Q: What does r2SCAN with semicore states give for an O atom (bonded to 1 Ga and 2 Zn at 1.84 to 1.86 Å) in amorphous Ga-Zn mixed oxide with a molar Ga-to-Zn ratio of 1:2 (defect-free, quenched sample 5) (remark: such values missed their lab check; a learned potential made the glass)?
A: The quadrupole coupling C_Q of ¹⁷O is 5.51 MHz.

Q: What does r2SCAN meta-GGA give for an O atom (bonded to 2 Ga; to 2 Ga and 1 Zn without the defect; 2.73 Å from the defect) at an O vacancy (charge +2; the missing O was bonded to 1 In, 1 Ga and 1 Zn; nearest metals In at 2.1 Å, Zn at 2.3 Å, Ga at 2.6 Å, Ga at 3.7 Å and Ga at 3.9 Å) in a-InGaZnO (In:Ga:Zn = 1:2:1) (remark: such values missed their lab check; a learned potential made the glass)?
A: The quadrupole coupling C_Q of ¹⁷O is -6.75 MHz and the field-gradient asymmetry η is 0.20.

Q: What does r2SCAN meta-GGA give for an O atom (bonded to 4 In; to 3 In without the defect; 2.73 Å from the defect) at an O vacancy holding two H (charge +2; as one H on metal and a hydroxyl; the missing O was bonded to 3 In; nearest metals In at 2.0 Å, In at 2.1 Å, In at 2.3 Å, Zn at 3.4 Å and In at 3.6 Å) in amorphous In-Zn oxide (In:Zn = 5:1) (remark: such values missed their lab check; a learned potential made the glass; the sign means little, as η is near 1)?
A: The quadrupole coupling C_Q of ¹⁷O is -2.32 MHz and the field-gradient asymmetry η is 0.99.

Task: estimate the r2SCAN with semicore states result for an O atom (bonded to 1 In and 2 Zn at 1.84 to 2.09 Å) in amorphous In-Zn mixed oxide with a molar In-to-Zn ratio of 1:1 (defect-free, quenched sample 5) (remark: such values missed their lab check; a learned potential made the glass).
Answer: quadrupole coupling C_Q of ¹⁷O 5.09 MHz

Task: estimate the HSE06 on r2SCAN geometries result for an O atom (bonded to 2 In and 2 Ga; to 2 In and 1 Ga without the defect; 2.61 Å from the defect) at interstitial H (charge -1; as H on metal; nearest metals In at 1.8 Å, Ga at 1.9 Å, Ga at 2.6 Å, In at 2.7 Å and Ga at 3.2 Å) in amorphous In-Ga mixed oxide with a molar In-to-Ga ratio of 1:2 (remark: such values missed their lab check; a learned potential made the glass; usually not the lowest form at this charge).
Answer: quadrupole coupling C_Q of ¹⁷O 3.15 MHz

Task: estimate the r2SCAN meta-GGA result for an O atom (bonded to 2 In, 1 Ga and 1 Zn; 2.86 Å from the defect) at interstitial H (charge +1; as a hydroxyl; nearest metals Zn at 2.5 Å, In at 2.6 Å, Zn at 2.7 Å, Ga at 2.9 Å and Zn at 2.9 Å) in a-InGaZnO (In:Ga:Zn = 2:1:1) (remark: such values missed their lab check; a learned potential made the glass; includes a lasting rearrangement of the glass).
Answer: quadrupole coupling C_Q of ¹⁷O -1.42 MHz and field-gradient asymmetry η 0.32

Task: estimate the r2SCAN meta-GGA result for an O atom (bonded to 2 In and 2 Zn; 3.82 Å from the defect) at interstitial H (charge +1; as a hydroxyl; nearest metals Ga at 2.4 Å, Ga at 2.5 Å, Ga at 2.5 Å, Zn at 2.6 Å and In at 3.1 Å) in a-InGaZnO (In:Ga:Zn = 1:3:2) (remark: such values missed their lab check; a learned potential made the glass).
Answer: quadrupole coupling C_Q of ¹⁷O -2.13 MHz and field-gradient asymmetry η 0.40

Q: What does HSE06 on r2SCAN geometries give for an O atom (bonded to 3 In and 1 Ga; to 4 In without the defect; 3.54 Å from the defect) at interstitial H (charge -1; as a hydroxyl; nearest metals Ga at 2.4 Å, Ga at 2.6 Å, Ga at 2.6 Å, In at 2.7 Å and In at 3.4 Å) in amorphous In-Ga mixed oxide with a molar In-to-Ga ratio of 1:1 (remark: such values missed their lab check; a learned potential made the glass; metals trap two of the electrons, and in HSE06 such forms are almost never as stable as charge +1)?
A: The quadrupole coupling C_Q of ¹⁷O is 3.34 MHz.

Q: What does LAK on r2SCAN geometries give for an O atom (bonded to 3 In; 3.70 Å from the defect) at an O vacancy holding two H (charge 0; as two H on metals; the missing O was bonded to 4 In; nearest metals In at 1.9 Å, In at 2.1 Å, In at 2.4 Å, In at 2.6 Å and In at 3.4 Å) in amorphous In-Zn oxide (In:Zn = 2:1) (remark: such values missed their lab check; a learned potential made the glass)?
A: The quadrupole coupling C_Q of ¹⁷O is 3.30 MHz.

Q: What does r2SCAN meta-GGA give for an O atom (bonded to 1 In and 2 Zn; 2.60 Å from the defect) at an O vacancy holding one H (charge +1; as H on metal; the missing O was bonded to 3 In and 1 Zn; nearest metals In at 2.1 Å, In at 2.2 Å, Zn at 2.2 Å, In at 2.4 Å and Ga at 2.9 Å) in a-InGaZnO (In:Ga:Zn = 3:1:1) (remark: such values missed their lab check; a learned potential made the glass)?
A: The quadrupole coupling C_Q of ¹⁷O is 5.21 MHz and the field-gradient asymmetry η is 0.29.

Q: What does HSE06 on r2SCAN geometries give for an O atom (bonded to 1 In and 3 Zn; 3.14 Å from the defect) at interstitial H (charge -1; as H on metal; nearest metals Zn at 1.6 Å, Zn at 1.9 Å, In at 2.0 Å, Zn at 2.2 Å and In at 3.4 Å) in a-InGaZnO (In:Ga:Zn = 5:1:6) (remark: such values missed their lab check; a learned potential made the glass; usually not the lowest form at this charge; the sign means little, as η is near 1)?
A: The quadrupole coupling C_Q of ¹⁷O is -1.97 MHz.

Task: estimate the HSE06 on r2SCAN geometries result for an O atom (bonded to 1 Ga and 2 Zn; 3.33 Å from the defect) at interstitial H (charge +1; as a hydroxyl; nearest metals Ga at 2.3 Å, Ga at 2.5 Å, Ga at 2.5 Å, Ga at 2.7 Å and Zn at 2.8 Å) in amorphous Ga-Zn oxide (Ga:Zn = 2:1) (remark: such values missed their lab check; a learned potential made the glass; includes a lasting rearrangement of the glass).
Answer: quadrupole coupling C_Q of ¹⁷O 5.61 MHz

Q: What does HSE06 on r2SCAN geometries give for an O atom (bonded to 1 In, 1 Ga and 1 Zn; 3.48 Å from the defect) at an O vacancy holding one H (charge -1; as H on metal; the missing O was bonded to 3 Ga; nearest metals Ga at 1.6 Å, Ga at 1.7 Å, Ga at 2.1 Å, Ga at 3.4 Å and Ga at 3.5 Å) in a-InGaZnO (In:Ga:Zn = 1:4:1) (remark: such values missed their lab check; a learned potential made the glass; metals trap two of the electrons, and in HSE06 such forms are almost never as stable as charge +1)?
A: The quadrupole coupling C_Q of ¹⁷O is 5.53 MHz.

Task: estimate the r2SCAN with semicore states result for an O atom (bonded to 1 In and 2 Ga at 1.89 to 2.13 Å) in amorphous In-Ga mixed oxide with a molar In-to-Ga ratio of 1:5 (defect-free, quenched sample 7) (remark: such values missed their lab check; a learned potential made the glass).
Answer: quadrupole coupling C_Q of ¹⁷O 5.61 MHz

Task: estimate the LAK on r2SCAN geometries result for an O atom (bonded to 2 In and 2 Zn; 3.32 Å from the defect) at an O vacancy holding one H (charge +1; as H on metal; the missing O was bonded to 4 Zn; nearest metals Zn at 1.9 Å, Zn at 2.0 Å, Zn at 2.2 Å, Zn at 2.3 Å and Zn at 2.7 Å) in amorphous In-Zn mixed oxide with a molar In-to-Zn ratio of 1:5 (remark: such values missed their lab check; a learned potential made the glass).
Answer: quadrupole coupling C_Q of ¹⁷O -2.27 MHz

Q: What does r2SCAN meta-GGA give for an O atom (bonded to 1 In and 3 Zn; 3.48 Å from the defect) at interstitial H (charge +1; as a hydroxyl; nearest metals Zn at 2.6 Å, In at 2.6 Å, Ga at 2.6 Å, In at 2.7 Å and Zn at 2.8 Å) in amorphous InGaZnO4 (a-InGaZnO4) (remark: such values missed their lab check; a learned potential made the glass; includes a lasting rearrangement of the glass)?
A: The quadrupole coupling C_Q of ¹⁷O is -2.23 MHz and the field-gradient asymmetry η is 0.65.